crystal & system & functional & remark & median energy of its other sites above the most stable [eV] \\
\hline
added carbon atom in amorphous W36Si14N50 & mean across supercells & r²SCAN on a learned potential's geometries & a learned potential made the glass; too high, as those sites weren't relaxed in DFT & 3.47 \\